* monoclinic ZrO2, (V(O) + Mg(Zr)) complex, q = -1, S = 1/2, 3-fold coordinated O site with a mean Zr–O distance of 2.09 Å, approximate C1 symmetry: PBEsol on HSE06 geometries total spin population on the Mg atoms 0.05 electrons, total spin population on the O atoms 0.30 electrons, total spin population on the Zr atoms 0.64 electrons
* monoclinic HfO2 (#14), (Li(i) + La(Hf)) complex, charge +2, spin 1, about C1 symmetry, nucleus: Hf with 7 O at 2.04 to 2.20 Å and 1 Li at 2.51 Å, 2.08 Å from the atom with the most spin: HSE06 (remark: the isotropic part lacks core polarization) ¹⁷⁷Hf isotropic hyperfine parameter a_iso -11.7 MHz, axial part (A∥ − A_iso)/2 of the ¹⁷⁷Hf hyperfine tensor 0.39 MHz
* zinc-blende GaSb, Re(Ga), best-case growth conditions for incorporation, μ_Re = 0 eV and μ_Ga = -0.42 eV with the elemental standard states as zero: r2SCAN+rVV10 with HSE06 band edges (remark: an unsure finite-size correction; the defect may not keep this charge in a larger cell; not checked against measurements) defect formation energy of the -2 charge state for EF at the valence band edge 5.00 eV, defect formation energy of the -3 charge state for EF at the valence band edge 6.61 eV
* one tin atom incorporated substitutionally on the titanium sublattice 1.0 Å beneath the C49-TiSi2(021) surface terminated by silicon, axes a < c < b, Sn relaxes off the site: BEEF-vdW on rescaled rev-vdW-DF2 geometries (remark: the same calculation in rev-vdW-DF2 missed its lab check on pure metals; the real surface would probably be partly covered by its own adatoms; metastable, as the impurity lies lower away from the site) E_f(Sn_Ti) with μ_Sn from solid α-Sn and μ_Ti from solid Ti 2.15 eV
* the reaction CH4* → CH3* + H* on Al-terminated γ-TiAl(110) precovered with 4.4 Al(CH3) per nm², 1.37 nm² cell: harmonic transition-state theory on RPBE//rev-vdW-DF2 common logarithm of the rate constant of the back reaction in s⁻¹ per site, at 300 °C and unit coverages 3.3, log10 of the reactive sticking probability at 300 °C, assuming no blocking by the layer -20.9
* clean InAs(110) surface, etch step (*As)(*AsCl)(*Cl)2InCl → the surface without it + InCl3(g) (InCl3 leaving; once the site has reacted with 3 Cl2), cell area 1.57 nm²: RPBE//r2SCAN+rVV10 (remark: not checked against measurements) reaction energy including product desorption -0.57 eV
* clean β-Si3N4(0001) slab, O atom (bonded to C, and to Si of the surface) of intact adsorbed HCOOH, surface coverage 0.67 nm⁻²: r2SCAN on r2SCAN+rVV10 geometries (remark: the surface is metastable, as it has a lower form; at best metastable, as a reacted form is lower) O Bader charge (ground state) -1.40 e, atoms-in-molecules (AIM) charge on O with the core vacancy present and its charge counted -0.79 e, screening electrons gained by the adsorbate with the core hole (Bader count, which overstates charge transfer) 0.33
* N on O's site near the interface of amorphous HfO2 on amorphous InGaZn4O7, 6.5 Å into the amorphous InGaZn4O7 from interface 2, at a site bonded to 1 Ga + 1 In + 2 Zn: HISS (remark: one site in one model; includes a wider rearrangement of the stack; not converged with the cell's size; the same calculation in HSE06 missed its lab check) Hubbard U of the defect level, U_eff, with q = +1 as the middle charge state -0.25 eV, Hubbard U of the defect level, U_eff, with q = 0 as the middle charge state -0.30 eV
* hydroxylated α-cristobalite SiO2(101) (single silanols, 4.9 OH/nm²), band of the O-H stretch of weakly hydrogen-bonded OH bonded to Si (the lower in wavenumber of 2 such; 2 modes per cell) at the reacting site before the step Mo(CO)6 → Mo(CO)5* + CO, simulation cell of 1.6 nm²: PBEsol (remark: not checked against measurements; rough, from few k-points) absolute IR intensity A per cell (E ∥ surface, both directions summed) 1000 km/mol
* wurtzite GaN (P63mc), Cd on Ga's site next to Si on Ga's site, charge 0, atom: N with 1 Si at 1.73 Å, 2 Ga at 1.95 to 1.96 Å and 1 Cd at 2.23 Å, 1.7 Å from the defect: HSE06 ΔSCF on r2SCAN geometries (remark: such values missed their lab check) ΔEB(N 1s) relative to the perfect crystal -0.07 eV
* SiH(CH3)3* → Si(CH3)3* + H* on Ru(0001) with 3.1 Me-amd per nm², 1.59 nm² cell, Me-amd: N,N'-dimethylacetamidinate: harmonic transition-state theory on optB88-vdW//rev-vdW-DF2 (remark: the same calculation in rev-vdW-DF2 missed its lab check on clean surfaces' barriers; the barrier may be too high, as the path starts above the reactants' lowest state; may be too fast, as any rise to the separated fragments isn't counted) log10 of the forward rate constant in s⁻¹ at 200 °C -3.2, log10 of the forward rate constant in s⁻¹ at 300 °C -0.9, log10 of the forward rate constant in s⁻¹ at 400 °C 0.6, log10 of the reactive sticking probability at 300 °C, assuming no blocking by the layer -12.2
* Pt(CH3)2(CO)2 + SiH2Cl2 → PtH(SiHCl2)(CH3)2(CO)2 (gas phase, oxidative addition): ωB97X-D3(BJ) Hirshfeld charge q_Pt in reactant 1 0.27 e, bond distance d(Si–H) (reactant 2, reacting bond) 1.47 Å, Si-H Mayer BO (reacting bond, reactant 2) 0.94, Si Hirshfeld charge (reactant 2) 0.35 e
* GaP:C (F-43m, N_C = 3.9×10²⁰ cm⁻³, 1.56% of P sites), periodic dopants in the neutral charge state, lattice vectors of the r2SCAN-relaxed undoped host, spin-orbit effects omitted: TASK on r2SCAN geometries (remark: the same calculation in HSE06 missed its lab check) plasma effective mass of holes (undoped host, rigid bands, same carrier density) 0.423 m_e, unscreened plasma frequency ħω_p (rigid-band model of the undoped host, same hole density) 1.12 eV
* clean (110) surface of molybdenum, N atom (in C2H6N; bonded to 2 C, and to 2 Mo of the surface) of the adsorbed product of the step Ta(NMe2)5 → Ta(NMe2)4* + NMe2*, surface coverage 0.89 nm⁻²: PBEsol ΔSCF on r2SCAN+rVV10 geometries (remark: not checked against measurements; the product may have lower forms) core-level N 1s binding-energy shift (relative to N bonded to 2 C and Ta in gaseous Ta(NMe2)5, a mean over 5 such atoms, after adding the adsorbate-free surface's work function) 0.46 eV
* HCOOH* to HCO* + OH* conversion on an acac-precovered Ir(111) surface (3.1 acac per nm²), 1.61 nm² cell, acac: acetylacetonate: rev-vdW-DF2 (remark: this method missed its lab check on clean surfaces' barriers; the layer has a lower arrangement that the search missed; counts from the reactant's rearranged layer; the top may be too high, as its layer is in a higher form than the reactant's; the search may have missed a lower arrangement of the layer; it binds differently on the clean surface; the clean surface's cell may differ in width) ΔETS relative to the clean surface (gas-phase reference for both) 0.57 eV
* I on one Si site 0.6 Å below the Si-terminated hexagonal MoSi2(10-11) surface, relaxed I position: off-site: RPBE on rescaled rev-vdW-DF2 geometries (remark: the same calculation in rev-vdW-DF2 missed its lab check on pure metals) reaction energy for substituting I for Si, consuming HI(g) and yielding ½ H2(g) and Si(s) -0.08 eV, ΔE_seg (this site minus the equivalent site at 4.5 Å depth) -5.09 eV
* VC (#225), interstitial boron diffusion: r2SCAN+rVV10 on rescaled r2SCAN geometries (remark: not checked against measurements; run without spin, though r2SCAN would give the crystal moments) 3D migration energy barrier Em without zero-point correction 2.28 eV, migration energy Em for three-dimensional diffusion including r2SCAN ZPE 2.28 eV
* a-In–Ga–Zn–O with cation ratio In:Ga:Zn = 1:4:1, Ga atom (bonded to 6 O at 1.92 to 2.12 Å), defect-free, melt-quenched sample 7: HSE06 on r2SCAN geometries (remark: such values missed their lab check; a learned potential made the glass; the sign means little, as η is near 1) C_Q(⁷¹Ga) -9.6 MHz
* zinc-blende ZnSe, (V(Se) + Li(Zn)) complex, charge +1, C3v symmetry, local vibrational mode: the only one, 2-fold degenerate: PBEsol at r2SCAN's lattice (remark: the structure may be metastable in r2SCAN) harmonic vibrational frequency (64-site supercell, single k-point) 427 cm-1
* bare Ag(111), ordered monolayer of the amine C12H27N (R-NH2 → RNH2*, R = dodecyl), 5.56 molecules per nm², 2 per cell: rev-vdW-DF2 (remark: this kind of calculation missed its lab check; not every molecule is bonded to the surface) height of the monolayer's topmost atom above that of the uncoated surface, excluding hydrogen atoms 17.2 Å
* a-In-Zn-O (cation ratio In:Zn = 1:5), O atom (of a hydroxyl; neighbours Zn at 2.01 Å (which has 4 O), Zn at 2.10 Å (4 O), In at 2.15 Å (5 O); H at 0.997 Å; 1.0 Å from the defect) at interstitial H (charge +1; as a hydroxyl; nearest metals Zn at 2.4 Å, Zn at 2.4 Å, Zn at 2.5 Å, Zn at 2.6 Å and Zn at 2.7 Å): r²SCAN (remark: such values missed their lab check; a learned potential made the glass; includes a lasting rearrangement of the glass) ¹⁷O C_Q -4.15 MHz, η (EFG) 0.32
* Mo3Si (Pm-3n), Sn migration by the vacancy mechanism, on Mo's site, paired with a vacancy of Mo: PBEsol on r2SCAN geometries (remark: not checked against measurements) solute–vacancy binding energy (positive = attractive) 1.65 eV
* one Pt atom adsorbed on Si(111) with each topmost Si atom capped by a single H: rev-vdW-DF2 (remark: the same calculation in r2SCAN+rVV10 missed its lab check on barriers; it lies within the top layers, so is no ordinary adatom; the saddle lies beneath the surface) Ed (hopping, easiest direction) 0.394 eV
* wurtzite AlN (#186), (V(Al) + Sc(Al)) complex, charge 0, spin 3/2, about Cs symmetry, nucleus: Al with 4 N at 1.86 to 1.89 Å, 3.8 Å from the atom with the most spin, mean of 2 alike: HSE06 ²⁷Al nuclear quadrupole coupling constant (NQCC) -3.12 MHz, quadrupole asymmetry parameter 0.80, Voronoi atomic spin population ρ -0.001 electrons, s contribution to the site's PAW-sphere spin magnetisation -0.003 electrons, spin-up minus spin-down p occupation in the atom's PAW sphere -0.004 electrons, atomic d spin population ρd (PAW sphere) 0.004 electrons